DFT results

| compound | space group | system | functional | remark | result |
|---|---|---|---|---|---|
| clean TiN(100) | - | reaction [C5H4N]* + MoO2Cl2 → Cl* + [C5H4N]MoO2Cl* at a full inhibitor layer of pyridine (bound by pyridine → C5H4N* + ½ H2; 4.5 per nm²), less one molecule per cell,, 1.78 nm² supercell, gas pressure 10 Pa | transition-state theory on rev-vdW-DF2//r²SCAN+rVV10 | not checked against measurements; from a constrained structure, not a true saddle; in the adsorbed product the ligand only bridges to the surface; the adsorbed precursor is ionized, so this holds only at about one per cell; the product can fall back, so it assumes a further step that takes 1 s; the top may be a constrained point on the way into the layer; with estimated vibrations | log10 of the net rate per site in s⁻¹, ignoring competing reactions (250 °C) -9.8; log10 of the net rate per site in s⁻¹, ignoring competing reactions (400 °C) -10.8; log10 of the net rate per site in s⁻¹, ignoring competing reactions (550 °C) -11.4 |
| diamond (C) | - | substitutional aluminum, charge 0, spin 1/2, about C3v symmetry, nucleus: C with 4 C at 1.53 to 1.54 Å, 3.72 Å from the atom with the most spin, mean of 3 alike | PBEsol on HSE06 geometries | - | isotropic ¹³C hyperfine coupling a 2.57 MHz; axial ¹³C hyperfine coupling b (A∥ = a + 2b) 1.42 MHz; net spin on the atom (in its Voronoi cell) 0.009 electrons |
| cubic W | Im3̄m | free-standing [111] NW (diameter 0.61 nm), temperature 300 K, axial current flow, 5 atoms in the 1D unit cell | RPBE on rescaled r²SCAN geometries | not checked against measurements | ballistic conductance (Fermi level shifted by -0.2 eV) 6.21 G₀; ballistic conductance (Fermi level shifted by -0.1 eV) 6.81 G₀; ballistic conductance (Fermi level shifted by +0.1 eV) 6.00 G₀; ballistic conductance (Fermi level shifted by +0.2 eV) 5.89 G₀ |
| (110) face of bare molybdenum | - | ordered monolayer of the sulfonic acid C18H38O3S (R-SO3H → RSO3* + ½ H2, R = octadecyl), 3.58 × 10¹⁴ molecules/cm², 1 per cell | r²SCAN+rVV10 on rev-vdW-DF2 geometries | this kind of calculation missed its lab check; such changes were mostly too negative | change in work function on coating -2.82 eV |
| Hf₀.₅Zr₀.₅O₂:Al (Pca2₁, 6.25% cation-site substitution, 1.56% of O sites vacant for charge balance) | - | film constrained in plane to the (111) net of the polar phase, biaxially strained by 0%, own lowest-energy orientation, alloy modeled by one Hf₁₅Zr₁₅Al₂O₆₃ SQS | r2SCAN | not checked against measurements | shortest edge of the pseudocubic cell 5.032 Å; middle edge of the pseudocubic cell 5.058 Å; longest edge of the pseudocubic cell 5.266 Å |
| tetragonal LaIrAs | I4₁md | cell and coordinates from the r²SCAN meta-GGA | HSE06 + Boltzmann transport with a constant mean free path | not checked against measurements | transverse orbital magnetoresistance Δρ/ρ (averaged over three axes, with field times mean free path at 100 T nm) 1.7 %; transverse orbital magnetoresistance Δρ/ρ (averaged over three axes, with field times mean free path at 1000 T nm) 42 %; longitudinal orbital magnetoresistance Δρ/ρ (averaged over three axes, with field times mean free path at 100 T nm) 0.46 %; longitudinal orbital magnetoresistance Δρ/ρ (averaged over three axes, with field times mean free path at 1000 T nm) 8.6 % |
| cubic Li₂RhAl | F4̄3m | cell and coordinates from the r²SCAN meta-GGA | r2SCAN | - | product ρλ of resistivity and mean free path (constant mean free path) 9.60 ×10⁻¹⁶ Ω m² |
| SiClI₂* ⟶ SiI₂* + Cl* at the Ni-terminated (100) facet of δ-phase Ni₂Si (lattice constants b < a < c) | - | - | r²SCAN+rVV10//rev-vdW-DF2 | the same calculation in rev-vdW-DF2 missed its lab check; a bond is so stretched that an adsorbate may be little more than its pieces; the barrier may be far too high, as the path may not begin at the reactant's lowest pose | activation barrier from the adsorbed reactant 0.63 eV |
| amorphous InGaZnO₄ cooled from the melt at 3 K/ps | - | O atom (bonded to 1 In, 1 Ga and 1 Zn; 3.46 Å from the defect) at interstitial H (charge +1; as a hydroxyl; nearest metals Zn at 2.3 Å, In at 2.7 Å, In at 2.7 Å, In at 2.8 Å and Zn at 3.0 Å) | r2SCAN | not checked against measurements; a learned potential made the glass; without the cell's charged background, about 0.2 eV higher per unit of positive charge; with the core hole its sign may differ | initial-state O 1s binding-energy shift (relative to its element's mean in the defect-free film) -0.07 eV; initial-state O 1s binding-energy shift (relative to the same atom without the defect) 0.22 eV |
| GaN | - | nickel substitutional on gallium, charge -1, spin 1, about C1 symmetry, nucleus: Ni with 4 N at 2.01 to 2.03 Å, part of the defect and with the most spin | r²SCAN on HSE06 geometries | - | net spin on the atom (in its Voronoi cell) 1.631 electrons |
| chlorine on oxygen's site in a stack of monoclinic HfO₂(001) sandwiched between TaC(001) electrodes | - | distance to the outermost electrode plane 2.3 Å, interface 1, neighbours: 2 Hf, 1 Ta, sheet density 7.5×10¹³ cm⁻² | LAK | one site in one model; another form of the defect shifts it differently; includes a wider rearrangement of the stack; only its sign was checked against measurements | shift of the electron barrier (positive if the effective work function rises) 0.39 eV |
| amorphous In-Zn mixed oxide with a molar In-to-Zn ratio of 2:1 | - | O atom (neighbours In at 2.05 Å (which has 4 O), In at 2.16 Å (6 O), In at 2.38 Å (6 O), In at 2.41 Å (6 O); 1.82 Å from the defect) at an O vacancy (charge +2; the missing O was bonded to 3 In; nearest metals In at 2.2 Å, In at 2.4 Å, In at 2.6 Å, In at 3.2 Å and Zn at 3.3 Å) | LAK ΔSCF on r²SCAN geometries | not checked against measurements; a learned potential made the glass; without the cell's charged background, about 0.2 eV higher per unit of positive charge | core-level O 1s binding-energy shift (relative to its element's mean in the defect-free film) 0.51 eV |
| the gas-phase ligand exchange ZrCl4 + AlI3 → ZrCl3I + AlClI2 | - | - | collision-limit rate theory on PBE0-D3(BJ)//ωB97X-D3(BJ) | not checked against measurements; no saddle was found, and the real rate may be far lower | log10 of an upper bound on the rate constant in cm³ molecule⁻¹ s⁻¹ (100 °C, high-pressure limit) -9.9; log10 of an upper bound on the rate constant in cm³ molecule⁻¹ s⁻¹ (200 °C, high-pressure limit) -9.8; log10 of an upper bound on the rate constant in cm³ molecule⁻¹ s⁻¹ (300 °C, high-pressure limit) -9.8; log10 of an upper bound on the rate constant in cm³ molecule⁻¹ s⁻¹ (400 °C, high-pressure limit) -9.7 |
| fluorinated wurtzite ZnO(0001), with 5.6 bridging F per nm² | - | surface O atom (bonded to 4 Zn; 2.0 Å below the surface's top heavy atom; one of 6 alike) | r²SCAN on r²SCAN+rVV10 geometries | the slab has an unscreened polarization field | Bader charge of O (ground state) -1.27 e; Bader charge of O (with the core hole, counting its charge) -0.80 e |
| F_i defect in amorphous In-Ga-Zn oxide, cation ratio In:Ga:Zn = 5:1:3 | - | site where it relaxes to a fluoride ion in the -1 charge state, F coordinated to In (2.14 Å) and Zn (2.21 Å), Fermi level at the CBM, relative to ½F₂ | HISS | a learned potential made the glass; not checked against measurements; one site in one model | formation energy (charge -1) -3.39 eV |
| alpha-Al₂O₃ | - | nitrogen at an interstitial site, defect charge of -3 | PBEsol | - | on-site force constant of N (softest direction) 14.9 eV/Å²; on-site force constant of N (intermediate direction) 25.7 eV/Å²; on-site force constant of N (stiffest direction) 33.5 eV/Å² |
| an isolated pair of neutral K and Pt atoms | - | lowest electronic state found, head-on collision, by centre-of-mass energy | scalar-relativistic r²SCAN | not checked against measurements; lacks spin-orbit coupling, which matters here | distance of closest approach (at 1 eV) 1.816 Å; distance of closest approach (at 3 eV) 1.717 Å; distance of closest approach (at 10 eV) 1.543 Å; distance of closest approach (at 30 eV) 1.336 Å; distance of closest approach (at 100 eV) 1.079 Å |
| orthorhombic Cu₇Cd₄As | Pnnm | relaxed using the r2SCAN functional, c the shortest axis and b the longest | r²SCAN + spin-orbit coupling + Boltzmann transport with a constant mean free path | not checked against measurements | transverse orbital magnetoresistance Δρ/ρ (averaged over three axes, with field times mean free path at 100 T nm) 7.1 %; transverse orbital magnetoresistance Δρ/ρ (averaged over three axes, with field times mean free path at 1000 T nm) 130 %; longitudinal orbital magnetoresistance Δρ/ρ (averaged over three axes, with field times mean free path at 100 T nm) 3.1 %; longitudinal orbital magnetoresistance Δρ/ρ (averaged over three axes, with field times mean free path at 1000 T nm) 36 % |
| cubic GaP | F4̄3m | (111) intrinsic stacking fault, in-plane biaxial strain of +2% (positive = tensile) | HSE06 on r²SCAN geometries | not checked against measurements | fault energy 53.1 mJ/m² |
| β-Si₃N₄(0001) with 5.3 HF/nm² adsorbed on a surface initially bearing 6.0 F/nm² and 6.0 NH/nm² | - | 1.50 nm² supercell | r²SCAN+rVV10 | a rebuilt layer, which a real surface needn't reach; from a provisional projection | mean F-Si ICOHP (added F bonded to 1 Si) -8.90 eV; mean F-Si bond order ICOBI (added F bonded to 1 Si) 0.66 |
| AlN | - | arsenic substitutional on aluminum, 1E20 defects/cm3 of charge -2, As relaxes away from the ideal site, no phonon scattering by carriers, direction-averaged | r²SCAN + T-matrix and Boltzmann transport | this method missed its lab check on dopants that give free carriers; the defect's scattering is probably a little low | lattice thermal conductivity at 300 K (free paths limited by boundaries to 20 nm) 23.9 W/(m K); lattice thermal conductivity at 300 K (free paths limited by boundaries to 100 nm) 41.6 W/(m K); lattice thermal conductivity at 300 K (free paths limited by boundaries to 1000 nm) 58.0 W/(m K) |
| bare copper(111) | - | bis(cyclopentadienyl)ruthenium adsorbed on a full inhibitor layer of acetic acid (bound by AcOH → C2H3O2* + ½ H2; 6.7 per nm²), surface cell area 1.48 nm² | rev-vdW-DF2//r²SCAN+rVV10 | not checked against measurements | molecular adsorption energy (negative if bound) -0.36 eV |
| a-HfO₂ on a-InGaZnO₄ | - | O atom (bonded to 1 Ga at 1.84 Å and 2 In at 2.12 to 2.17 Å; 5.5 Å from the defect's centre; 3.4 Å into the amorphous InGaZnO4 from the interface) at an O vacancy (charge 0; 6.5 Å into the amorphous InGaZnO4 from the interface) in a stack | PBEsol ΔSCF on HSE06 geometries | atoms' shifts narrowly missed their lab check; one small model of the interface | core-level O 1s binding-energy shift (relative to the mean line inside the amorphous InGaZnO4 without the defect) -0.06 eV; initial-state part of the O 1s shift (relative to the mean line inside the amorphous InGaZnO4 without the defect) -0.02 eV; final-state (screening) part of the O 1s shift (relative to the mean line inside the amorphous InGaZnO4 without the defect) -0.04 eV |
| amorphous Ga-Zn mixed oxide with a molar Ga-to-Zn ratio of 5:1 | - | Ga atom (bonded to 5 O; 2.50 Å from the defect) at an O vacancy holding two H (charge +2; as one H on metal and a hydroxyl; the missing O was bonded to 3 Ga; nearest metals Ga at 1.8 Å, Ga at 1.9 Å, Ga at 2.2 Å, Ga at 3.4 Å and Ga at 3.7 Å) | HSE06 on r²SCAN geometries | such values missed their lab check; a learned potential made the glass | quadrupole coupling C_Q of ⁷¹Ga -21.1 MHz |